(001) face of fluorinated anatase TiO2 with terminal F at 4.7 nm⁻² and a HF coverage of 4.7 nm⁻², A = 1.28 nm² per surface cell by r2SCAN+rVV10 (remark: a rebuilt layer, which a real surface needn't reach) -> q_H from Bader charge analysis, averaged over added H with 1 O in the first coordination shell 0.69 e, mean H-O bond length for added H bonded to 1 O 1.008 Å
initially bare Ir(100), after adsorbing 3.4 S per nm², 1.18 nm² cell by r2SCAN+rVV10 -> q_S from Bader charge analysis, averaged over added S with 4 Ir in the first coordination shell -0.33 e, mean S-Ir bond length for added S bonded to 4 Ir 2.390 Å
Cl-substituted H/4H-SiC(0001) (one H atop each outermost Si, 1.0 H per nm² replaced), A = 0.98 nm² per surface cell by r2SCAN+rVV10 (remark: on the hexagonally stacked one of this polytype's two terraces) -> q_Cl from Bader charge analysis, averaged over added Cl with 1 Si in the first coordination shell -0.79 e, mean Cl-Si bond length for added Cl bonded to 1 Si 2.073 Å
Si(111)-(2×2) with adatoms and rest atoms and 3.9 HBr nm⁻² adsorbed on the initially clean surface, A = 1.53 nm² per surface cell by r2SCAN+rVV10 (remark: a rebuilt layer, which a real surface needn't reach) -> q_Br from Bader charge analysis, averaged over added Br with 1 Si in the first coordination shell -0.69 e, mean Br-Si bond length for added Br bonded to 1 Si 2.249 Å
α-quartz SiO2(10-10) with 7.6 vicinal silanols per nm², after replacing 0.8 OH per nm² by F, A = 1.31 nm² per surface cell by r2SCAN+rVV10 -> q_F from Bader charge analysis, averaged over added F with 1 Si in the first coordination shell -0.87 e, mean F-Si bond length for added F bonded to 1 Si 1.593 Å
initially clean Ru(10-10) after adsorption of 6.5 I atoms per nm², A = 0.92 nm² per surface cell by r2SCAN+rVV10 (remark: its electronic state is in doubt; r2SCAN+rVV10's magnetism here may be an artefact) -> q_I from Bader charge analysis, averaged over added I with 3 Ru in the first coordination shell -0.17 e, mean I-Ru bond length for added I bonded to 3 Ru 2.739 Å
initially bare rutile SnO2(110), after adsorbing 1.6 HF per nm², 1.29 nm² cell by r2SCAN+rVV10 (remark: sensitive to the slab's thickness) -> q_F from Bader charge analysis, averaged over added F with 1 Sn in the first coordination shell -0.75 e, mean F-Sn bond length for added F bonded to 1 Sn 1.954 Å